Q: What does DFT-r2SCAN give for tantalum nickel phosphide (Ta3Ni5P4) in Pm?
A: The heat of formation is -0.71 eV per atom.

Q: What does DFT-r2SCAN give for RbHClF in Cm?
A: The shear modulus G is 3.7 GPa and the Young's modulus is 10.2 GPa.